compound, space group, method, incompressibility [GPa]
CdIn2GeAs4, I-42m, r2SCAN+rVV10, 62
Ca2SnSe3, P-3m1, r2SCAN+rVV10, 54